First-principles data

* ZnTlSbF6 in P3: r2SCAN shifted to the HSE06 gap energy at which direct absorption first reaches 1 per micrometre 5.64 eV, computed excess of the optical onset over the energy gap 0.31 eV, energy at which direct absorption first reaches 10 per micrometre 5.79 eV, linear absorption coefficient (direct transitions, 589 nm) 0.00 per μm, ideal solar cell efficiency for a 0.5 μm thick absorber with direct absorption only 0.0 %
* Au3Pd3Ti2 in R32: DFT (r2SCAN) plasma frequency ωp 3.78 eV, r.m.s. Fermi speed 4.69 ×10⁵ m/s, ρ0 × λ 17.4 ×10⁻¹⁶ Ω m², minimum plasma frequency 3.77 eV, largest intraband plasma frequency 3.80 eV, product of resistivity and electron mean free path along the most favourable axis 17.2 ×10⁻¹⁶ Ω m²
* Al3CuZr3Ge2 in P-62m: DFT (r2SCAN) plasma frequency ωp 1.28 eV, r.m.s. Fermi speed 2.59 ×10⁵ m/s, ρ0 × λ 85.0 ×10⁻¹⁶ Ω m², minimum plasma frequency 1.17 eV, largest intraband plasma frequency 1.33 eV, product of resistivity and electron mean free path along the most favourable axis 78.7 ×10⁻¹⁶ Ω m²
* Ba7TiB6O18 in R-3: DFT (r2SCAN) elastic constant C15 0.3 GPa
* LiCu2BP2O10H2 in C2/c: r2SCAN shifted to the HSE06 gap energy at which direct absorption first reaches 1 per micrometre 4.28 eV, computed excess of the optical onset over the energy gap 0.09 eV, energy at which direct absorption first reaches 10 per micrometre 4.43 eV, linear absorption coefficient (direct transitions, 589 nm) 0.00 per μm, ideal solar cell efficiency for a 0.5 μm thick absorber with direct absorption only 0.0 %
* Ce2Si7 in Cmmm: DFT (r2SCAN) cell volume per atom 17.3 Å^3/atom
* CsDyCdTe3 in Cmcm: r2SCAN+rVV10 m*h,a 0.21 m0, hole effective mass along [001] 1.1 m0, b-axis hole effective mass 2.2 m0
* TlAuI3 in C2/m: r2SCAN+rVV10 cell volume per atom 37.6 Å^3/atom